1. a Si dangling bond (backed by two Si and one O) with added F near the interface of SiO2 on Si(001) (model 3), 0.8 Å into the Si from interface 2: HISS (remark: one site in one model; the site was built around H, so may be tight; a lower structure may be missing; not checked against measurements) Eb(F) at constant q = 0 (vs. free F atom, Eb > 0 means bound) 5.74 eV, energy required to remove F as a free atom with EF at the top of the Si valence band 5.06 eV, energy required to remove F as a free atom with EF at the center of the Si bandgap 5.74 eV, BE relative to gas-phase atomic F (EC − EF = 0 in Si, positive = favorable binding) 5.74 eV
2. AlSb [F-43m], Ru on Al's site: DFT-HSE06 (remark: a charge may not be stable) emission FWHM at 300 K for hole capture in charge state -1 0.23 eV
3. surface reaction SiHN(CH₃)₂_ads → N(CH₃)₂_ads + SiH_ads over Mo(111): RPBE//rev-vdW-DF2 ETS − EIS, with the adsorbed reactant as initial state 0.40 eV
4. amorphous SiO₂ surface bearing 4.1 OH groups per nm², reaction [C4H7O2]* + Ru(tmm)(CO)3 → [C4H7O2]Ru(tmm)(CO)2* + CO (Ru(tmm)(CO)3 = tricarbonyl(trimethylenemethane)ruthenium) at a full inhibitor layer of butanoic acid (bound by nPrCOOH + OH* → C4H7O2* + H2O; 3.4 per nm²), surface cell area 1.45 nm², p = 10 Pa: transition-state theory on rev-vdW-DF2//r2SCAN+rVV10 (remark: not checked against measurements; an unconfirmed saddle; one patch of a glass that a learned potential made; the slab has a lower form; with estimated vibrations) log10 of the forward rate constant from the adsorbed state (s⁻¹) at 250 °C -7.2
5. ZrSiO4 [I41/amd], La on Zr's site, in its lowest form at each charge: HSEsol (remark: not checked against measurements) (0/1-) defect level above the top of the valence band 0.43 eV, pressure derivative of the (0/-1) level position above the valence-band maximum -3 meV/GPa, pressure dependence of the (0/-1) level depth below EC, d(EC − ET)/dP 28 meV/GPa
6. otherwise H-terminated Si(110), reaction PH3(g) → PH2* + H* (dissociative adsorption; PH2 goes to the Si atom and H to the Ge atom) at two bonded surface atoms (bare Si and bare Ge), 1.25 nm² surface cell: HSE06-D3(BJ)//r2SCAN+rVV10 with a CCSD(T) cluster correction (remark: r2SCAN+rVV10 missed its lab check on barriers) activation energy from the adsorbed state 0.92 eV, ETS − E(separated reactants) -0.16 eV, reverse barrier height Eb,rev 1.90 eV
7. post-reaction complex for the gas-phase ligand metathesis SiH₂I₂ + Al(CH₃)₃ → SiHI₂CH₃ + AlH(CH₃)₂, singlet state: ωB97X-D3(BJ) Al-H internuclear distance for the bond formed in going from reactants to products 1.61 Å, Al–H Mayer BO (bond made in the reaction) 0.88
8. a-In–Ga–Zn–O with cation ratio In:Ga:Zn = 1:1:4, O atom (neighbours Zn at 1.93 Å (which has 2 O), Zn at 2.05 Å (4 O), In at 2.14 Å (5 O), In at 2.15 Å (5 O); 3.14 Å from the defect) at an O vacancy (charge 0; the missing O was bonded to 1 In and 3 Zn; nearest metals Zn at 1.5 Å, Zn at 1.7 Å, Zn at 1.8 Å, In at 2.3 Å and Zn at 3.3 Å): r2SCAN ΔSCF (remark: not checked against measurements; a learned potential made the glass) O 1s XPS binding energy shift vs. the mean over O atoms in the defect-free film 0.05 eV
9. a-In–Ga–Zn–O with cation ratio In:Ga:Zn = 1:3:2, Zn atom (bonded to 4 O at 1.94 to 2.11 Å), defect-free, melt-quenched sample 2: r2SCAN with semicore states (remark: such values missed their lab check; a learned potential made the glass) ⁶⁷Zn C_Q 24.0 MHz
10. gaseous V(SH), name: (sulfanyl)vanadium: B2GP-PLYP-D3(BJ)//ωB97X-D3(BJ) (remark: not checked against measurements; not a one-electron transition, so may not be a spectrum's first strong band) electron affinity (vertical) 0.98 eV, vertical photodetachment energy of the anion 1.12 eV
11. Si vacancy near the interface of pseudomorphic Si₀.₇₅Ge₀.₂₅ on Si(001), d = 3.4 Å from interface 1 into Si₀.₇₅Ge₀.₂₅, NN: 4 Si: TASK (remark: one site in one model; one charge is only metastable; the same calculation in HSE06 missed its lab check) E(+2/+1) − EV, with EV of Si₀.₇₅Ge₀.₂₅ -0.35 eV
12. gaseous SiH2(NH2)⁻, singlet, anion of: amidodihydridosilicon: ωB97X-D3(BJ) stockholder (Hirshfeld) charge on Si -0.35 e, Hirshfeld charge of the least positive terminal H on the central Si -0.19 e, maximum Hirshfeld charge among terminal H ligands on the Si center -0.17 e, net Hirshfeld charge on the amido (NH2) group -0.29 e
13. amorphous In-Ga-Zn oxide (In:Ga:Zn = 2:1:1), O atom (bonded to 2 Ga and 2 Zn; 2.72 Å from the defect) at an O vacancy holding two H (charge +2; as one H on metal and a hydroxyl; the missing O was bonded to 1 In, 1 Ga and 2 Zn; nearest metals In at 1.8 Å, Zn at 2.0 Å, Zn at 2.2 Å, Ga at 2.4 Å and Zn at 3.6 Å): LAK on r2SCAN geometries (remark: such values missed their lab check; a learned potential made the glass) oxygen-17 quadrupolar coupling C_Q 3.83 MHz
14. a-In–Ga–Zn–O with cation ratio In:Ga:Zn = 3:1:2, O atom (neighbours Ga at 1.89 Å (which has 4 O), In at 2.19 Å (4 O), In at 2.20 Å (6 O), In at 2.57 Å (5 O); 3.39 Å from the defect) at an O vacancy (charge +1; the missing O was bonded to 1 In, 1 Ga and 2 Zn; nearest metals Ga at 1.8 Å, In at 2.0 Å, Zn at 2.6 Å, Zn at 2.8 Å and Zn at 2.9 Å): LAK on r2SCAN geometries (remark: a learned potential made the glass; the structure isn't a minimum in HSE06; this form is never the stable one in HSE06) Ns↑ − Ns↓ in the atom's PAW sphere 0.005 electrons, p contribution to the atom's net spin in its projector augmented-wave (PAW) sphere 0.061 electrons
15. gaseous Ga(CH2Ph)Cl2, name: (benzyl)dichlorogallium: ωB97M-V without VV10//ωB97X-D3(BJ) μ 2.81 D
16. bare NiAl(110), surface Al atom (bonded to 6 Ni and 2 Al, and to O of the adsorbate; 0.2 Å above the adsorbate-free surface's top heavy atom) beside reacted MoOCl4 (split into Cl3MoO (on Al and Ni) and Cl (on Al and Ni)), coverage 1.08 per nm²: r2SCAN on r2SCAN+rVV10 geometries (remark: other products may be lower) Bader charge on Al in the ground state 1.82 e, final-state Bader charge of Al, including the core-hole charge 0.53 e
17. gaseous aluminium trichloride dimer (Al2Cl6), Cl atom (bonded to 2 Al; one of 2 alike), molecule in isolation: r2SCAN+rVV10 bond length d(Cl-Al) 2.26 Å
18. anti-CdI2-type tantalum hemicarbide: rev-vdW-DF2 (remark: not checked against measurements) formation enthalpy at 298 K including harmonic vibrational contributions -0.657 eV/atom
19. GaN in the flat-layer P6_3/mmc-type hexagonal structure (planarity imposed), 8.33% of cation sites occupied by Sc, in-plane lattice fixed to that of wurtzite (0001) at -3% biaxial strain, one Ga₄₄Sc₄N₄₈ special quasirandom structure: r2SCAN+rVV10 (remark: not checked against measurements) relative energy (wurtzite film = 0) 655.4 meV per formula unit
20. [Ru(C₆H₈N₃O₂)(H₂O)₃]2+ in water, octahedral, doublet, ligand bound by 1 amine N, 1 carboxyl O and 1 ring N, protonated at ring N; ligand, in any protonation state: L-histidinate: ωB97M-V/SMD//B3LYP-D4 with no outer waters Ru partial atomic charge (IAO) 1.29 e, intrinsic atomic orbital charge on the L-histidinate ligand 0.11 e, average IAO charge per water ligand 0.20 e, intrinsic atomic orbital (IAO) charge of the most positive hydrogen 0.451 e, Ru spin population 0.92
21. F⁻-induced Si–Ge bond scission in the SiGe model cluster Si(SiH₃)₂(OH)-GeH₃ in water, 3 additional explicit water molecules, 1 M etchant, associative mechanism: ωB97M-V/SMD//B3LYP-D4 (remark: this method missed its lab check) ΔG of the reactant complex vs. separated reactants (25 °C) 17.1 kJ mol⁻¹, activation free energy from the separated reactants to the first transition state (Si–F bond formation) at 25 °C 46.0 kJ mol⁻¹, G(first intermediate, adduct) − G(separated reactants) at 25 °C 25.1 kJ mol⁻¹, Gibbs free energy of the second intermediate (bond cleaved, new group on the central atom) relative to the separated reactants at 25 °C 25.8 kJ mol⁻¹, Gibbs free energy of TS3 (H transfer) relative to the separated reactants at 25 °C 45.7 kJ mol⁻¹, G_rel of the product complex (25 °C, reference: infinitely separated reactants) -41.2 kJ mol⁻¹
22. TaCl₅ adsorbed on β-Si₃N₄(0001) carrying 6.0 F atoms and 6.0 NH groups per square nanometre, coverage 0.67 × 10¹⁴ cm⁻², molecular state: rev-vdW-DF2//r2SCAN+rVV10 (remark: not checked against measurements) adsorption energy E_ads (negative = exothermic) -0.56 eV
23. a-In–Ga–Zn–O with cation ratio In:Ga:Zn = 4:2:3, O atom (neighbours Zn at 1.94 Å (which has 4 O), Ga at 2.06 Å (5 O), Zn at 2.12 Å (5 O), In at 2.30 Å (5 O); 3.25 Å from the defect) at an O vacancy (charge 0; the missing O was bonded to 3 In and 1 Zn; nearest metals In at 1.8 Å, Zn at 1.8 Å, In at 2.5 Å, In at 3.1 Å and Zn at 3.6 Å): LAK with a full core hole on r2SCAN geometries (remark: such values missed their lab check; a learned potential made the glass) O K-edge XAS onset shift vs. the same atom in the defect-free structure 0.17 eV, O K-edge XAS spectral centroid relative to that of the same atom in the absence of the defect -0.04 eV
24. α-GeTe [R3m], interstitial Cu: DFT-HSE06 (remark: a lower state may be missing; this method missed its lab check) highest stable charge state 1 e, lowest stable charge state 0.00 e
25. an adlayer of CO on Ni-terminated δ-Ni2Si(100) (axes b < a < c), 1.05 nm² cell: RPBE//rev-vdW-DF2 (remark: not checked against measurements; the surface itself rearranges; a forced packing, past saturation) E_ads per adsorbate at 13.4 nm⁻² (average, negative = bound) -0.28 eV, E_ads per adsorbate at 14.3 nm⁻² (average, negative = bound) -0.16 eV
26. gas-phase dissociation BH(NHMe)2 → B(NHMe)2 + H: r2SCAN-D4//ωB97X-D3(BJ) (remark: not checked against measurements) 0 K bond dissociation energy 4.35 eV
27. reaction RhCp(CO)2* + O* → Rh(cyclo[CCHCHCHCH])(CO)2* + OH* on Rh(111) precovered with 5.1 O per nm², surface cell area 1.57 nm²: rev-vdW-DF2 (remark: this method missed its lab check on clean surfaces' barriers; the clean surface's cell may differ in width; it binds differently on the clean surface) ΔETS relative to the clean surface (gas-phase reference for both) 1.60 eV
28. SiF₃-SnH₃ + H₂O₂ reaction in water (Si–Sn bond oxidation, cluster model of SiGeSn), extra explicit H2O: 3, etchant: 1 mol/L, reaction type: multistep oxidation: ωB97M-V/C-PCM//B3LYP-D4 (remark: this method missed its lab check; the change with temperature is unreliable) log10 of the reaction rate per bond in 1/s from the Eyring equation at 80 °C with 1 M etchant -0.2
29. gas-phase protolysis Pt(CH3)3Cp + HCOOH → Pt(HCOO)(CH3)2Cp + CH4: PBE0-D3(BJ)//ωB97X-D3(BJ) (remark: the same calculation in ωB97M-V missed its lab check on activation energies) 298 K activation enthalpy for the singlet channel measured from the separated-reactant asymptote 111.6 kJ mol⁻¹
30. F atom transfer from adsorbed SiFI to the Si-terminated TaSi₂(101̄2) surface, leaving SiI*: RPBE//rev-vdW-DF2 (remark: not checked against measurements) reaction energy with each species adsorbed separately -0.49 eV
31. Ge(111) surface covered with adsorbed chlorine, reaction H2(g) + Cl* → H* + HCl(g) (exchange with a surface group; the two bonds swap partners) at a surface Ge atom, 1.25 nm² surface cell: HSE06-D3(BJ)//r2SCAN+rVV10 (remark: not checked against measurements) precursor-state adsorption energy before reaction (negative = bound) -0.04 eV, reaction energy ΔE, separated reactants → separated products 0.50 eV, energy change from separated reactants to products still adsorbed on the surface 0.28 eV, desorption energy of the volatile product 0.22 eV
32. amorphous In-Ga oxide (In:Ga = 1:1), Ga atom (neighbours O at 1.89, 1.92, 1.96, 2.03 and 2.06 Å; nearest metal In at 3.09 Å; 2.54 Å from the defect) at interstitial H (charge +1; as a hydroxyl; nearest metals Ga at 2.5 Å, Ga at 2.7 Å, In at 2.7 Å, In at 2.7 Å and Ga at 2.8 Å): DFT-r2SCAN (remark: such values missed their lab check; a learned potential made the glass) ⁷¹Ga quadrupolar coupling constant C_Q -8.8 MHz, quadrupolar asymmetry parameter ηQ 0.46